* KOs2O6 (potassium osmium oxide) [Fd-3m]: vdW-DF-cx net magnetic moment 0.0 μB/atom
* Rb3Ta2AsS11 [Cc]: PBEsol lattice constant a 14.397 Å, lattice constant b 12.956 Å, lattice constant c 9.497 Å, cell angle β 98.46 degrees